Computed values

Calculations on a ferroelectric Pca2_1 Hf0.5Zr0.5O2(001) film sandwiched between Mo(110) electrodes under short-circuit conditions (8 cation planes thick, ordered alloy, bcc Mo strained to fit the film, single domain, polarization counted from cubic fluorite, with Ge in place of all the outermost cations at its top interface, at the top electrode) with PBEsol on r2SCAN+rVV10 geometries (remark: the same calculation in r2SCAN+rVV10 missed its lab check; an interface reacted; includes any change in the interface's bonding) yield a change in electron barrier height on polarisation reversal (pointing away from the electrode minus towards it) of 1.49 eV. With HSE06, we obtain for K atom adsorbed on the surface of a freestanding 1T-SnSe2 monolayer (remark: depends on the cell's size; not checked against measurements) a formation energy for charge state q = 0, with μ_K from body-centered cubic K of -1.79 eV. Calculations on the band of the In-C stretch of CH3 bonded to In (one mode per cell) at the reacting site after the step InMe3 → InMe2* + Me* on bare Mo(110) surface (1.1 nm² cell) with PBEsol (remark: such values missed their lab check in r2SCAN+rVV10; the product may have lower forms) yield a harmonic normal-mode frequency of 485 1/cm. With HSE06 on r2SCAN+rVV10 geometries, we obtain for rock salt AlN with Li on 8.33% of the cation sites and Si on 16.7% of the cation sites (stress-free, one quasi-random Al36Si8Li4N48 cell) (remark: this method missed its lab check) a calculated E_gap (counting any defect levels) of 4.62 eV. Calculations on a surface O atom (bonded to H and Ga, and to Ti of the adsorbate; 0.3 Å below the adsorbate-free surface's top heavy atom) beside the adsorbed product of the step O-H* + Ti(NMe2)4 → O-Ti(NMe2)3* + HNMe2 on hydroxylated β-Ga2O3(010) surface with 5.8 terminal and 5.8 bridging OH groups per nm² (coverage 0.73 per nm²) with r2SCAN on r2SCAN+rVV10 geometries (remark: the product may have lower forms) yield an initial-state Bader charge of O (no core hole) of -1.26 e and a Bader atomic charge q(O) in the core-hole final state, hole charge counted of -0.82 e. Calculations on bulk BP (F-43m) in which Te substitutes for 6.25% of the P (N_Te = 2.7×10²¹ cm⁻³) (periodic array of neutral dopants, at the undoped r2SCAN lattice, no spin-orbit coupling) with LAK on r2SCAN geometries (remark: not checked against measurements) yield an EF relative to the CB edge of 0.466 eV. With PBEsol on r2SCAN geometries, we obtain for dissolved Pt in Zr (P63/mmc) (remark: the same calculation in r2SCAN missed its lab check on differences between solutes) a Q_vac (equilibrium, from the most stable site) of 3.00 eV. Calculations on a two-dimensional GeTe monolayer with the SnS-type lattice (in a form that is relaxed from a start with the two planes slid opposite ways, and the metals close together between the chalcogens, on the polar form's lattice) with r2SCAN (remark: not checked against measurements; the gap closes, so it's sensitive to the k-mesh) yield an E − E_polar of -7.88 meV per 4-atom cell.